Simulation summary

Compound & Symmetry & Case & Method & Theoretical energy band gap [eV] \\
\hline
ZnSiN$_2$ & P3m1, trigonal & +0.75% uniaxial deformation along [11$\bar{2}$0] & DFT-HSE06 & 2.03 \\
ordered AgBTe$_{1.5}$Se$_{0.5}$ & C2, monoclinic & - & DD-r2SCANH & 1.91 \\
InZr$_4$SiN$_2$ & P$\bar{6}$m2, hexagonal & - & vdW-DF3-opt2 & 0.00 \\
PN$_2$F$_5$ & P1, triclinic & - & DFT (LDA) & 7.41 \\
Sb2S & P4/nmm & - & M06-SX & 0.00 \\
Mg$_2$CdS$_2$Se & R3m, rhombohedral & - & DFT-HSE06 & 2.57 \\
CaTeF$_6$ & Fm$\bar{3}$m, cubic & - & DD-r2SCANH & 8.40 \\
ordered Ti$_3$RuZn$_{0.5}$Cd$_{1.5}$ & I4mm, tetragonal & - & r2SCAN-L & 0.00 \\